Crystal  Space group  Functional  Result  experiment
Na8La2O7  R-3m, no. 166  r2SCAN meta-GGA  energy of formation -2.04 eV per atom  -
BaRh2Zn3  Cmcm, no. 63  r2SCAN meta-GGA  density 7.71 g/cm³; cohesive energy 3.32 eV/atom; states at Fermi level 0.36 per eV per atom  -
Rb2CuInCl6  Fmm2, no. 42  r²SCAN+rVV10  net moment 0.00 μB per atom  -
Ca2EuMg2  P42/mnm, no. 136  DFT (PBE)  bulk modulus 22 GPa  -
Fe3Ir4Al  P4/mmm, no. 123  r2SCAN meta-GGA  volume 13.4 Å³ per atom  -
NaLiSb2O4  Pc, no. 7  DFT (PBE)  energy of formation -1.52 eV per atom  -
KMgAlF6  F-43m, no. 216  HSE06 hybrid DFT  computed band gap 9.85 eV  -
Cu2SnS3  Cc, no. 9  r2SCAN meta-GGA  density 4.74 g/cm³; energy above competing phases 19 meV/atom; cohesive energy 3.74 eV/atom  density 4.708 g/cm³ (monoclinic, single crystal, X-ray density)
KCuZnTe2  I-4m2  DFT (PBE)  density 5.01 g/cm³; energy above competing phases 36 meV/atom; cohesive energy 2.59 eV/atom  KCuZnTe2 (tetragonal, I4/mmm): density 5.172 g/cm³ (calculated from X-ray cell)
full-Heusler ScNi2Sn  -  BEEF-vdW  net moment 0.00 μB per atom  -
Li2AgBiO4  P2/m, no. 10  r2SCAN meta-GGA  net moment 0.00 μB per atom  -
Li5GeN3  Pmmn  HSE06 hybrid DFT  computed least direct gap 3.12 eV  -
ErTmN2  R-3m, no. 166  DFT (PBEsol)  density 11.14 g/cm³; states at Fermi level 0.01 per eV per atom  -
C2H4N3S2Br  P-1, no. 2  r²SCAN+D4  volume 13.9 Å³ per atom  -
GdO(OH)  Pca21, no. 29  r2SCAN meta-GGA  net moment 0.00 μB per atom  -
CaRh6As4  P-6m2  DFT (PBEsol)  logarithmic mean energy of the phonons that couple 16.4 meV; London penetration depth without defects 78 nm; coherence length without defects 496 nm; product of λ and the phonons' mean square energy 157 meV²  -